Computed values

[ωB97X-D3(BJ)] pre-reaction complex of the gas-phase ligand exchange MoOF₄ + Zn(C₂H₅)₂ → MoO(C₂H₅)F₃ + Zn(C₂H₅)F, singlet: length of the Mo–F bond that is cleaved in the reaction = 1.86 Å, Mayer bond order for the molybdenum–fluorine bond that undergoes cleavage in the reaction = 0.82, length of the Zn–C bond that is cleaved in the reaction = 1.99 Å, Mayer bond order for the zinc–carbon bond that undergoes cleavage in the reaction = 0.84, separation of the molybdenum and carbon atoms between which the reaction forms a bond = 2.95 Å, molybdenum-carbon bond order from Mayer analysis for the bond that the reaction forms = 0.19